First-principles data

crystal & space group & case & theory & remark & A(¹³C) principal value (smallest in magnitude) [MHz] & principal ¹³C hyperfine coupling constant of intermediate magnitude [MHz] & ¹³C hyperfine tensor eigenvalue with the largest absolute value [MHz] & core spin-polarisation contribution to the ¹³C Fermi contact term [MHz] \\
\hline
diamond (carbon) & - & Mg–Si defect pair ($\mathrm{Mg_{C}}$–$\mathrm{Si_{C}}$), charge +1, spin 1/2, about Cs symmetry, nucleus: C with 4 C at 1.52 to 1.55 Å, 2.34 Å from the atom with the most spin, mean of 2 alike & HSE06 & probably depends on the cell's size & 7.85 & 7.99 & 22.8 & -5.12 \\
3C-SiC & F-43m & Mo on Si's site, 3C polytype, charge +1, spin 1/2, about D2d symmetry, nucleus: C with 3 Si at 1.89 to 1.91 Å and 1 Mo at 1.98 Å, 1.98 Å from the atom with the most spin, mean of 4 alike & HSE06 & - & -10.8 & -15.0 & -17.7 & 1.48 \\